Computed values

compound  space group  functional  remark  energy of mixing from Ti2WP2 and Ti2MoP2 in the P4/mbm structure [meV/atom]
ordered Ti$_{2}$Mo$_{0.5}$W$_{0.5}$P$_{2}$  P4/m, No. 83  MS2  doubtful: it includes the strain energy of another functional's geometry  -0.635